Simulation summary

With r2SCAN, we obtain for Rb2Zn3O4 [C2/c] (at 300 K) a median free path (heat carriers) of 24 nm, a median speed (heat carriers) of 2.1 km/s and a median lifetime (heat carriers) of 11 ps.